DFT results

We ran rVV10 on Ta5CdS12 [P31m] (mid pair) and found that its density of states within about 0.4 eV of the Fermi level is 0.364 states/eV per atom.

We ran hybrid DFT (HSE06) on Fe on the Pt site (Fe_Pt) in SrMg2Pt [R3m] (1 out of 8) and found that its density of states within about 0.4 eV of the Fermi level is 0.491 states/eV per atom, its spin polarisation near the Fermi level is -1.11 %, its net spin moment of the cell is 3.474 μB and its largest spin moment on one atom is 3.086 μB.

We ran MS-B86bl on a nanosheet of PdGeSe4 [P2/m] (2-layer) and found that its electron affinity is 5.20 eV.

When Sn on the vanadium site (Sn_V) in Mg3V2O8 [R-3m] (1 out of 4) is calculated with DFT-PBEsol, the net spin moment of the cell is 1 μB and the largest spin moment on one atom is 0.265 μB.

We ran B3LYP on a neutral H interstitial in GaBP2 [P-4m2] (32-atom cell) and found that its theoretical widest gap near the Fermi level is 1.261 eV, its theoretical gap between filled and empty levels is 1.261 eV, its net spin moment of the cell is 0.982 μB and its largest spin moment on one atom is 0.296 μB.

When RuCu3Zn4 [P4/mmm] is calculated with r²SCAN+SOC, the density of states within about 0.4 eV of the Fermi level is 0.348 states/eV per atom.

When neutral antisite Ni on the Y sublattice (Ni_Y) in Y2Ni3ZnGa4 [P-4m2] (30-atom host supercell) is calculated with hybrid DFT (HSE06), the density of states within about 0.4 eV of the Fermi level is 0.467 states/eV per atom.

When a (11-20) surface slab of Rb2K2BeAs2 (~8 Å thick, indexed on the ordered crystal's axes, outermost Be replaced by Mg) is calculated with hybrid DFT (HSE06), the electron affinity is 2.39 eV.

When the CaRhSiN(100) surface [P4/nmm] (5.8 Å thick layer) is calculated with GAM, the density of states within about 0.2 eV of the Fermi level is 0.297 states/eV per atom.

We ran DFT (r2SCAN) on Hf on the Zr site (Hf_Zr) in a sheet of ZrSe2I2 (Hf doping level: 16.7%) and found that its electron affinity is 4.43 eV.

We ran optPBE-vdW on YNiSn [P-62m] (remark: doubtful: it includes the strain energy of another functional's geometry) and found that its formation energy is -0.68 eV per atom.

When Ti5WRu6 [Immm] is calculated with r²SCAN+SOC, the density of states within about 0.4 eV of the Fermi level is 0.662 states/eV per atom.